Formula & Space group & System & Method & Remark & Result \\
\hline
Si(110) with a full top-site H termination (one H per top Si atom) after adsorbing 9.6 H per nm² & - & reaction 1/2 H2(g) → H(surface), lateral cell area of 1.25 nm² & rev-vdW-DF2//r²SCAN+rVV10 & r2SCAN+rVV10 missed its lab check on metals; a rebuilt layer, which a real surface needn't reach & mean ΔE$_{rxn}$ from zero up to this coverage 0.06 eV; avg. reaction energy, initial coverage 6.4 nm⁻², final coverage as stated 0.04 eV \\
interfacial N dangling bond backed by three Ga, with F added, in SiO$_2$ on the polar faces of GaN & - & depth 1.1 Å in the GaN, N-polar (000$\bar{1}$) face against SiO$_2$, interface 2 & DFT (r2SCAN) & one site in one model; shallow levels aren't counted; a lower structure may be missing; the passivant doesn't stay bonded at the defect; the defect moves or rebonds away from this site; the carrier is trapped on other atoms nearby & stable defect charge at E$_F$ − E$_V$ = 0, with E$_V$ that of GaN 1 e; q (E$_F$ at GaN CBM) -2 e \\
SiH$_2$I$_2$* dissociation to SiHI$_2$* + H* on the (10$\bar{1}$2) face of Si-terminated NbSi$_2$ carrying 7.8 CH$_3$ per nm² & - & simulation cell of 1.53 nm² in the surface plane & harmonic transition-state theory on r²SCAN+rVV10//rev-vdW-DF2 & the same calculation in rev-vdW-DF2 missed its lab check on clean surfaces' barriers; the surface itself rearranges; the layer rearranges into a higher form than its reference, and a lower one may exist; an adsorbate has partly split; may include a further rebuilding of the surface & log10 k$_b$ (s⁻¹ per site, unit coverages) at 300 °C -1.4 \\
Si(001)-(2×1) with no spectator adsorbates around the reaction site & - & reaction SiH2Cl* → SiHCl* + H* (decomposition of an adsorbed fragment; the group's H moves to a surface Si atom that is three or more bonds from its site, and its Si atom bonds to a surface Si atom that is two bonds from its site) at the two atoms of one dimer (Si-SiH2Cl and Ge-Cl), 2.36 nm² slab cell & rev-vdW-DF2//r²SCAN+rVV10 & not checked against measurements; a bare dimer is flat rather than buckled in some state; the reference surface relaxed to a lower form & reaction energy -0.26 eV \\
non-crystalline In-Ga oxide of metal composition In:Ga = 1:1 & - & pristine, quenched model 6 & HSE06 ΔSCF on r²SCAN geometries & such values missed their lab check; a learned potential made the glass & shift of the mean ΔBE (O 1s − In 3d) from its value in crystalline In$_2$O$_3$ 0.07 eV; change in the average O 1s − Ga 2p binding energy difference relative to crystalline β-Ga$_2$O$_3$ -0.20 eV \\
amorphous mixed oxide of indium, gallium and zinc in the atomic proportions 3:2:1 & - & Ga atom (bonded to 4 O; 2.95 Å from the defect) (the higher in coupling of 2 such) at an O vacancy (charge +2; the missing O was bonded to 1 In and 2 Ga; nearest metals Ga at 1.7 Å, In at 2.3 Å, Ga at 2.9 Å, Ga at 3.0 Å and In at 3.5 Å) & HSE06 on r²SCAN geometries & such values missed their lab check; a learned potential made the glass & ⁷¹Ga QCC (C_Q) 20.9 MHz \\
non-crystalline In-Ga oxide of metal composition In:Ga = 1:2 & - & O atom (bonded to 3 In; 3.15 Å from the defect) at an O vacancy (charge +2; the missing O was bonded to 3 Ga; nearest metals Ga at 2.0 Å, Ga at 2.1 Å, Ga at 2.2 Å, In at 3.2 Å and Ga at 3.7 Å) & LAK on r²SCAN geometries & such values missed their lab check; a learned potential made the glass; includes a lasting rearrangement of the glass & ¹⁷O QCC (C_Q) 5.13 MHz \\
MgZn$_7$Se$_8$ & F$\bar{4}$3m & point defect P$_{\mathrm{Se}}$, ordered alloy, 16e site, 3Zn+1Mg neighbours, mean bond 2.47 Å, μ$_i$ set to the pure elemental phases & hybrid DFT (HSE06) & a lower state may be missing; not checked against measurements & formation energy with the Fermi level at midgap 2.02 eV; equilibrium charge state for a mid-gap Fermi level -1 e; E$_f$(q = +1, E$_F$ = E$_{VBM}$) 2.39 eV; E$_f$(q = 0, E$_F$ = E$_{VBM}$) 2.58 eV; E$_f$(q = -1, E$_F$ = E$_{VBM}$) 3.27 eV \\
amine-functionalized monoclinic HfO$_2$(001) bearing 3.8 bridging NH$_2$ and 3.8 bridging OH groups per square nanometer & - & surface Hf atom (bonded to 5 O and N, and to As of the adsorbate; 1.3 Å below the adsorbate-free surface's top heavy atom) beside intact adsorbed AsH3, adsorbed at a surface density of 0.95 × 10¹⁴ per cm² & HSE06 ΔSCF on r²SCAN+rVV10 geometries & its lab check passed, but had no case like this; the surface is metastable, as it has a lower form; less sure for a transition metal in a compound & XPS chemical shift of Hf 4f7/2 from the substrate component -0.23 eV \\
Cl-substituted Zn$_2$SnO$_4$ (P$_{4122}$) (1.56% O-site substitution, [Cl] = 7.7×10²⁰ cm⁻³) & - & periodic array of neutral dopants, site beside 3 Zn and 1 Sn, at the undoped r2SCAN lattice, no spin-orbit coupling & TASK on r²SCAN geometries & not checked against measurements & Fermi-surface band velocity as a fraction of the undoped band's, corrected for folding by the dopant superlattice 0.99; band-unfolding weight on the Fermi surface 98 %; proportion of the band's wavefunction weight on Cl sites at E = E$_F$ 1.1 %; pre-doping band weight on the replaced atom at E$_F$ 0.8 % \\
amorphous mixed oxide of indium, gallium and zinc in the atomic proportions 3:1:1 & - & O atom (bonded to 3 In and 1 Ga; 3.99 Å from the defect) at an O vacancy holding one H (charge +1; as H on metal; the missing O was bonded to 2 In and 1 Ga; nearest metals Ga at 1.8 Å, In at 2.1 Å, In at 2.6 Å, In at 3.2 Å and In at 3.7 Å) & HSE06 on r²SCAN geometries & such values missed their lab check; a learned potential made the glass & ¹⁷O QCC (C_Q) -2.10 MHz \\
dititanium nitride (Ti$_2$N) & P4$_2$/mnm & point defect Pd$_{\mathrm{i}}$ & RPBE on r²SCAN geometries & not checked against measurements & E$_{sol}$(Pd) vs. bulk Pd 3.68 eV \\
trinickel silicide (Ni$_3$Si) & Pm$\bar{3}$m & L1_2 structure, uniaxial tension along [110], all other stress components relaxed & DFT (r2SCAN) & past the first instability in r2SCAN & volume strain ε$_V$ in tension at ε = 12.5% 3.6 % \\
β-Si$_3$N$_4$(0001) with 6.0 × 10¹⁴ NH$_2$/cm² and 6.0 × 10¹⁴ NH/cm² & - & etch step (*N)2Si(OH)2 + H2O(g) + H2O(g) → (*N)Si(OH)3 + *NH + H2O(g) (H2O breaking the Si-N back bond, with a second H2O as the proton's relay; once the site has reacted with 1 H2O; the site also has a dative bond to *NH2), periodic slab with a lateral area of 1.50 nm² & RPBE//r²SCAN+rVV10 & not checked against measurements & E$_{coads}$ (both molecules before reaction, negative when bound) -0.36 eV \\
clean W(110) & - & C atom (bonded to 2 H and 2 C; one of 2 alike) of intact adsorbed trimethyl(pyrrolidino)silane, adsorbed at a surface density of 0.88 × 10¹⁴ per cm² & PBEsol ΔSCF on r²SCAN+rVV10 geometries & not checked against measurements & core-level C 1s binding-energy shift (relative to C bonded to 2 H and 2 C in gaseous SiMe3(NC4H8), after adding the adsorbate-free surface's work function) -0.09 eV \\
amorphous Ti$_{38}$B$_{25}$N$_{37}$ with one added Ga atom & - & initially placed in the largest voids and relaxed, averaged over sites & RPBE on r²SCAN geometries & the same calculation in r2SCAN missed its lab check; a learned potential made the glass; some hops end in hardly any well; single hops understate the barrier to diffusion & min E$_m$ (single hop) 1.00 eV; E$_{sol}$(TS) of the lowest-barrier hop, ref. bulk Ga 2.26 eV \\
hydroxylated α-cristobalite SiO$_2$(101) (single silanols, 4.9 OH/nm²) & - & reaction O-Si(OEt)3* + H2O2 → O-Si(OEt)2(OOH)* + EtOH (co-reactant's ligand exchange; following O-H* + Si(OEt)4 → O-Si(OEt)3* + EtOH; the grafted Si is bonded to one O of the surface), periodic cell with a 1.63 nm² cross section & r²SCAN+rVV10 & - & d(Si–O) of the new bond in the product 1.69 Å; d(H–O) of the new bond in the product 0.98 Å \\
elemental ruthenium (Ru) & P6$_3$/mmc & randomly distributed Sb_Ru substitutional defects, defect-to-lattice-site ratio 3.1:100 & LDA on PBEsol geometries & - & g(E$_F$), electronic density of states per atom at the Fermi level 0.80 states/(eV atom) \\
dissociation of adsorbed Al(C$_2$H$_5$)$_3$ into adsorbed Al(C$_2$H$_5$)$_2$ and C$_2$H$_5$ on mixed Al/Co-terminated CoAl(110) precovered with 14.3 aluminum atoms per nm² & - & simulation cell of 0.91 nm² in the surface plane & harmonic transition-state theory on optB88-vdW//rev-vdW-DF2 & the same calculation in rev-vdW-DF2 missed its lab check on clean surfaces' barriers; an adsorbed state may be short-lived; it may split as it lands; the saddle has no imaginary mode on a rigid slab; may be too fast, as any rise to the separated fragments isn't counted & 200 °C forward rate constant, log10(k/s⁻¹) 12.7; 300 °C forward rate constant, log10(k/s⁻¹) 12.7; 400 °C forward rate constant, log10(k/s⁻¹) 12.7 \\
non-crystalline In-Zn oxide of metal composition In:Zn = 1:3 & - & O atom (bonded to 4 Zn; 1.87 Å from the defect) at an O vacancy (charge +2; the missing O was bonded to 4 Zn; nearest metals Zn at 1.5 Å, Zn at 1.9 Å, Zn at 2.8 Å, Zn at 2.9 Å and Zn at 3.0 Å) & DFT (r2SCAN) & such values missed their lab check; a learned potential made the glass; includes a lasting rearrangement of the glass & ¹⁷O QCC (C_Q) -2.37 MHz; quadrupolar asymmetry 0.18 \\
antiparallel bilayer of GaSe-type GaTe sliding from AbbA BaaB to AbbA CbbC stacking & - & site letters run upward through the stack, cations lowercase and anions uppercase & r²SCAN+rVV10 & not checked against measurements; the shear stress is rough & peak interlayer shear stress (out of AbbA BaaB stacking) 256 MPa \\
clean germanium (111) surface with a 2×2 array of adatoms & - & reaction PCl3(g) → PCl2* + Cl* (dissociative adsorption; PCl2 goes to the Ge adatom and Cl to the Ge rest atom) at an adatom and the nearest rest atom (bare Ge and bare Ge), 1.66 nm² slab cell & r²SCAN+rVV10 & - & d(P-Ge) of the new bond, product 2.41 Å; d(Cl-Ge) of the new bond, product 2.20 Å \\
aqueous cleavage of the Si-H bond of Si-H on the dimer of a nine-atom cage cut from Si(100) and capped with H (a cluster model of silicon) by NH2O⁻ & - & associative pathway, 3 additional explicit waters, etchant concentration 1 mol/L & ωB97M-V/C-PCM//B3LYP-D4 & this method missed its lab check; the change with temperature is unreliable & log10 of the per-bond transition state theory rate in s⁻¹ at 80 °C in 1 M etchant 1.5 \\
N$_2$O* → N$_2$* + O* on acac-precovered Ir(111) (3.1 acac/nm²) & - & 1.61 nm² cell, acac: acetylacetonate & RPBE//rev-vdW-DF2 & the layer rearranges into a lower form than its reference; the layer has a lower arrangement that the search missed; the search may have missed a lower arrangement of the layer & E$_{TS}$ − E(separately adsorbed products) 1.63 eV \\